DFT results

crystal & symmetry & theory & result \\
\hline
CaRuSi2 & No. 11 & r2SCAN & Ru 4d electron count per atom (filled states) 7.7; ruthenium 4d band centre (filled states only, Fermi level at zero) -2.69 eV; Si 3p electron count per atom (filled states) 3.0; silicon 3p band centre (filled states only, Fermi level at zero) -3.43 eV \\
HfCo2Zn & No. 123 & r2SCAN & magnetization M 0.00 μB per atom \\
MgPdSn3 & No. 12 & r2SCAN & ΔE_f -0.20 eV/atom \\
CsRb2NpF6 & C2/m & r2SCAN & magnitude of the Np spin magnetic moment with spin-orbit coupling 3.31 Bohr magnetons; net spin moment with SOC 3.88 μB per formula unit \\
BaSr2Zn9 & No. 166 & r2SCAN & compression modulus 48 GPa \\
La2Si & No. 189 & r2SCAN & magnetization M 0.00 μB per atom \\
Gd[B(OH)4](SO4)·2H2O & No. 11 & r²SCAN+rVV10 & electron effective mass m_n* (density of states) 39 m_0; N_C (300 K) 6.2e+21 cm^-3; E(next same-spin CB) − E(lowest CB) 0.00 eV; energy distance to the bottom of the conduction band of opposite spin 1.33 eV; m_h* 14 m_0; in-plane hole effective mass 13 m_0 \\
Ca4ZnAl & No. 123 & r2SCAN & ε″ (interband, 0.5 eV) 66; ε″ (interband, 0.75 eV) 34; ε″ (interband, 1 eV) 27; ε″ (interband, 1.25 eV) 20; ε″ (interband, 1.5 eV) 13; ε″ (interband, 2 eV) 7.1 \\
Ba3Ge2Sb2 & No. 71 & r²SCAN+rVV10 & average Bader volume of Ba 30.9 Å³; average Bader volume of Ge 30.1 Å³; average Bader volume of Sb 46.0 Å³ \\
Na3AuO2 & No. 136 & r2SCAN & basal-plane hole effective mass 5.2 m_0; hole effective mass along the c axis 6.0 m_0 \\
Ba2Pd2In & No. 43 & r2SCAN & Pd–In nearest-neighbor distance 2.74 Å; Ba–Pd nearest-neighbor distance 3.33 Å \\
Sr2GaAl & No. 11 & r2SCAN & C46 4.4 GPa \\